Compound, Symmetry, Method, Remark, Result
KTlCl₄, I4₁/a, r²SCAN+rVV10 and r²SCAN, -, electron Frohlich coupling 5.41; electron polaron binding 94 meV; electron polaron mass 3.4 m_e; hole Frohlich coupling 14.7; mean longitudinal polar phonon 16 meV
Ba₂WMoO₈, I-4, r²SCAN, signs depend on the cell's orientation, Pockels coefficient (r63) -0.08 pm/V; Pockels coefficient (r13) -0.05 pm/V; Pockels coefficient (r51) -0.03 pm/V; Pockels coefficient (r41) -0.02 pm/V